First-principles data

| compound | case | functional | remark | result |
|---|---|---|---|---|
| bare α-Al2O3(0001) | recoil ejection of O from the surface, 14.14 eV O recoil perpendicular to and away from the surface, site 0.14 Å below the outermost atom, 3 O–Al surface bonds, cell area 1.37 nm², 0 K, one run | r²SCAN molecular dynamics | - | force on oxygen directed back towards the surface at 39.6 fs 1.66 eV/Å; force on oxygen directed back towards the surface at 47.93 fs 1.23 eV/Å; force on oxygen directed back towards the surface at 58.55 fs 0.75 eV/Å; force on oxygen directed back towards the surface at 69.98 fs 0.42 eV/Å; force on oxygen directed back towards the surface at 81.94 fs 0.26 eV/Å |
| gas-phase dissociative ionization e⁻ + Li(Me-amd) → Li⁺ + Me-amd + 2 e⁻ | Me-amd: N,N'-dimethylacetamidinato | B2GP-PLYP-D3(BJ)//ωB97X-D3(BJ) | not checked against measurements | thermodynamic energy threshold E$_{thr}$ at 0 K 9.30 eV |
| non-crystalline SiO$_{2}$ carrying 4.1 OH per nm² of surface | N atom (bonded to 2 C and Hf; one of 3 alike) of intact adsorbed Hf(NEtMe)4, coverage = 0.69/nm2 | HSE06 ΔSCF on r²SCAN+rVV10 geometries | its lab check passed, but had no case like this; one small patch, and a learned potential made the glass; the surface is metastable, as it has a lower form; at best metastable, as a reacted form is lower | N 1s BE (vs. E$_{vac}$ of the adsorbate-free surface, one-point calibration to experiment) 403.07 eV |
| NH3 adsorbed on Si-terminated PtSi(011) (axes b < a < c) | - | RPBE//rev-vdW-DF2 | the same calculation in rev-vdW-DF2 missed its lab check | adsorption energy E$_{ads}$ (negative = bound) -0.78 eV |